Computed values

Task: estimate the r2SCAN+rVV10 result for a gain peak (mostly the C-O stretch of CO bonded to Ru; the lower in wavenumber of 2 such) in the infrared difference spectrum (after less before, reacting groups only, field normal to the surface, 20 cm-1 line width) of the step Ru(chd)(CO)3 → Ru(chd)(CO)2* + CO (chd = 1,3-cyclohexadiene) on OH-terminated α-cristobalite SiO2(101) with 4.9 single Si-OH groups per nm² (lateral cell size 1.6 nm²) (remark: such values missed their lab check in r2SCAN+rVV10; the product may have lower forms).
Answer: ν̃_harm 1928 cm^-1

Task: estimate the rev-vdW-DF2 result for the band of the symmetric Ru-C stretch of CH bonded to two C and Ru (one mode per cell) at the reacting site after the step RuCp2 → Ru(C5H5)* + C5H5* on ruthenium(0001) carrying a quarter monolayer of oxygen in hcp hollows, (2×2) (lateral cell size 1.0 nm²) (remark: such values missed their lab check in r2SCAN+rVV10; another conformer than in r2SCAN+rVV10; the product may have lower forms).
Answer: ν̃_harm 334 cm^-1

Q: What does r2SCAN+rVV10 give for the band of the bend of NH bonded to two Si (mixed with the antisymmetric Si-N stretch of NH bonded to two Si; one mode per cell) at the reacting site after the step O-H* + SiMe3(NMe2) → O-SiMe3* + HNMe2 on β-Si3N4(0001) surface terminated with 6.0 OH and 6.0 NH per nm² (lateral cell size 1.5 nm²) (remark: such values missed their lab check in r2SCAN+rVV10; the product may have lower forms)?
A: The ν̃_harm is 1184 cm^-1.

Task: estimate the RPBE at r2SCAN's lattice result for a defect pair of a Li interstitial and substitutional B on the Ga site (Li_i–B_Ga) in GaN (charge +1, Cs symmetry, local vibrational mode: the highest of 9).
Answer: ν_harm 868 cm^-1

Q: What does rev-vdW-DF2 give for the band of the antisymmetric deformation of SnH3 bonded to Si (2 modes per cell) at the reacting site after the step SnH4(g) → SnH3* + H* (at two bonded surface atoms (bare Si and bare Si)) on otherwise H-covered Si(110) (1.3 nm² cell) (remark: the product may have lower forms)?
A: The intensity-weighted average harmonic wavenumber is 688 cm^-1.

Task: estimate the rev-vdW-DF2 result for the band of the C-H stretch of CH3 bonded to N (the lower in wavenumber of 2 such; one mode per cell) at the reacting site after the step SiMe2(NMe2)2 → SiMe2(NMe2)* + NMe2* on pristine m-HfO2(-111) surface (lateral cell size 1.3 nm²) (remark: such values missed their lab check in r2SCAN+rVV10; the product may have lower forms).
Answer: ν̃_harm 2994 cm^-1

Task: estimate the r2SCAN+rVV10 result for a gain peak (mostly the symmetric C-H stretch of CH3 bonded to N; the lower in wavenumber of 2 such) in the infrared difference spectrum (after less before, reacting groups only, field normal to the surface, 20 cm-1 line width) of the step Ge-H* + Hf(NMe2)4 → Ge-Hf(NMe2)3* + HNMe2 on hydrogen-terminated germanium (100)-(2×1) with one hydrogen atom at each end of every dimer (lateral cell size 1.3 nm²) (remark: the product may have lower forms).
Answer: ν̃_harm 2915 cm^-1

Q: What does r2SCAN+rVV10 give for a gain peak (mostly the Si-H stretch of SiH2 bonded to two O; the higher in wavenumber of 2 such) in the infrared difference spectrum (after less before, reacting groups only, field normal to the surface, 20 cm-1 line width) of the step O-H* + O-SiH2(NEt2)* → (O)2SiH2* + HNEt2 (earlier: SiH2(NEt2)2 binds at O-H and loses NEt2 as HNEt2) on a-InGaZnO4 terminated by OH at an areal density of 6.9 nm⁻² (lateral cell size 1.2 nm²) (remark: such values missed their lab check in r2SCAN+rVV10; one small patch, and a learned potential made the glass; the product may have lower forms)?
A: The ν̃_harm is 2213 cm^-1.

Q: What does DFT (PBEsol) give for the band of the O-H stretch of weakly hydrogen-bonded OH bonded to Al (one mode per cell) at the reacting site after the step O-H* + HfCl4 → O-HfCl3* + HCl on a-Al2O3 terminated by OH at an areal density of 7.2 nm⁻² (lateral cell size 1.1 nm²) (remark: such values missed their lab check in r2SCAN+rVV10; one small patch, and a learned potential made the glass; other bonds also changed, which the equation doesn't show; the product may have lower forms)?
A: The ν̃_harm is 3643 cm^-1.

Task: estimate the DFT (PBEsol) result for the band of the antisymmetric N-C stretch of CH3 bonded to N (mixed with the rock of CH3 bonded to N; the lower in wavenumber of 2 such; 3 modes per cell) at the reacting site after the step Hf(NMe2)4 → Hf(NMe2)3* + NMe2* on Ir(111) (clean) (lateral cell size 1.0 nm²) (remark: such values missed their lab check in r2SCAN+rVV10; the product may have lower forms).
Answer: intensity-weighted average harmonic wavenumber 1001 cm^-1

Task: estimate the DFT (PBEsol) result for the band of the C-H stretch of CH bonded to two C and two Mo (the higher in wavenumber of 2 such; one mode per cell) at the reacting site after the step aniline → NHPh* + H* (aniline dissociates at a bond to H) on bare Mo(110) (1.1 nm² cell) (remark: such values missed their lab check in r2SCAN+rVV10; the product may have lower forms).
Answer: ν̃_harm 3048 cm^-1

Q: What does RPBE at r2SCAN's lattice give for substitutional C on the La site (C_La) in A-type La2O3 (charge +1, at a 4-fold site of O, 4-fold site of O and a 4-fold site of O, C1 symmetry, local vibrational mode: the 2nd highest of 6) (remark: its lab check passed, but had no case like this; the structure may be metastable in r2SCAN)?
A: The ν_harm is 1285 cm^-1.

Task: estimate the PBEsol at r2SCAN's lattice result for a defect pair of substitutional O on the As site and substitutional Mg on the Ga site (O_As–Mg_Ga) in GaAs (charge -2, Cs symmetry, local vibrational mode: the 3rd highest of 3).
Answer: harmonic wavenumber for a supercell of 64 lattice sites with single-k-point sampling 304 cm^-1